When Cu2HgPbSeTe3 (Cm) is calculated with rev-vdW-DF2, the electronic DOS in a window of about ±0.2 eV centered on the Fermi energy is 0.297 states/eV per atom.